Computed values

crystal & space group & case & method & average volume per atom [A^3/atom] \\
\hline
La3TiAl2O9 & P-3m1 & -1.5% biaxial strain in the (11-20) plane & DFT (PBEsol) & 11.0 \\
InSe & I4/mmm, #139 & - & r2SCAN meta-GGA & 25.1 \\
Ga5NAs2Sb2 & R3m, #160 & - & MACE-MPA-0 (machine-learned potential) & 23.8 \\
SnCo & P2_1/c, #14 & - & DFT (PBEsol) & 15.2 \\